- α-cristobalite SiO2 (101) with silanol number αOH = 4.9 nm⁻² (single silanols), C atom (in C10H10O3Sc; bonded to H, 2 C and Sc; C-C 1.47 to 1.52 Å, C-Sc 2.31 Å) of the adsorbed product of the step O-Sc(C5H5)2* + O3 → O-Sc(C5H5)(C5H5O3)* (earlier: ScCp3 binds at O-H and loses Cp as CpH), surface coverage 0.61 nm⁻²: r2SCAN ΔSCF on r2SCAN+rVV10 geometries (remark: not checked against measurements; the product may have lower forms) core-level C 1s binding-energy shift (relative to C bonded to H, 2 C and Sc in gaseous ScCp3) -0.63 eV, initial-state part of the C 1s shift (relative to C bonded to H, 2 C and Sc in gaseous ScCp3) -0.08 eV, final-state (screening) part of the C 1s shift (relative to C bonded to H, 2 C and Sc in gaseous ScCp3) -0.55 eV
- clean a-HfO2 slab, C atom (in C2H3O2; bonded to 2 O and C) of reacted acetic acid (split into C2H3O2 (on Hf) and H (on O)), surface coverage 0.84 nm⁻²: HSE06 ΔSCF on r2SCAN+rVV10 geometries (remark: not checked against measurements; one small patch, and a learned potential made the glass; other products may be lower; less sure, as electrons probably drifted into a level that the hole pulls down) core-level C 1s binding-energy shift (relative to C bonded to 2 O and C in gaseous AcOH) -1.29 eV